Simulation summary

BaLi3 (space group Fm-3m) by PBEsol → formation energy per atom 0.1 eV/atom
WVN2 (space group #187) by rVV10 → formation energy per atom -0.7 eV/atom
NbWCN (space group #156) by SevenNet-0 (machine-learned potential) → formation energy per atom -0.2 eV/atom
B3N2P (space group #44) by r2SCAN → formation energy per atom -0.6 eV/atom
La3ScAs4 (space group #221) by PET-OMAD-S (machine-learned potential) → formation energy per atom -1.3 eV/atom
ordered Na0.5Li1.5S (space group #224) by PBEsol → formation energy per atom -1.2 eV/atom
rock-salt silver chloride (space group #225) by MACE-MPA-0 (machine-learned potential) → formation energy per atom -0.5 eV/atom; vs measured: formation enthalpy = -127 kJ/mol (298.15 K)
Ca3CdHg2 (space group #164) by PBEsol → formation energy per atom -0.5 eV/atom